DFT results

Al3Ni3PtCo (P4mm), neutral nickel-on-cobalt antisite, 32-atom host supercell, chemical potentials taken from the elemental phases by AM05 (remark: doubtful: it includes the strain energy of another functional's geometry) → defect formation energy -0.1 eV
GaB4As5 (100) (Imm2), film 5.2 angstroms in thickness by WC (remark: doubtful: it includes the strain energy of another functional's geometry) → surface energy 1.3 J/m²